When Hf2 S2 Se4 Zr1 (C2/m) is calculated with r2SCAN+D3(BJ), the distance from hafnium to the closest atom in its first coordination shell is 2.541 Å and the distance from Hf to its farthest first-shell neighbor is 2.673 Å.